Simulation summary

- stannite Ag$_2$ZnSnTe$_4$: MS-PBEl formation energy -0.21 eV/atom
- ZrTaAg (P4/nmm): TM formation energy -0.04 eV/atom
- Mo$_2$RuAg (#99): DFT-PBEsol formation energy 0.41 eV/atom
- SrAl$_2$Y (#225): WC formation energy -0.24 eV/atom
- ordered Sr$_{0.5}$Ca$_{1.5}$Zn (#123): revTPSS (remark: doubtful: it includes the strain energy of another functional's geometry) formation energy -0.09 eV/atom
- MgGa$_2$SiAs$_4$ (#121): r2SCAN+D3(BJ)-ATM formation energy -0.42 eV/atom
- VTiMo$_2$Te$_8$ (#25): rVV10 formation energy -0.25 eV/atom
- Ti$_2$TaN$_3$ (#71): PET-OMat-S (machine-learned potential) formation energy -1.53 eV/atom